DFT results

HSE06 gives the W_Hf-V_O complex in m-hafnium(IV) oxide (charge -1, spin 3/2, on the O site with 3 Hf at a mean 2.08 Å, about C1 symmetry, nucleus: Hf with 6 O at 2.04 to 2.25 Å, 2.95 Å from the atom with the most spin) (remark: hardly checked against measurements for such a metal; the isotropic part lacks core polarization) an isotropic ¹⁷⁷Hf hyperfine coupling a of -15.9 MHz and an axial ¹⁷⁷Hf hyperfine coupling b (A∥ = a + 2b) of 0.52 MHz.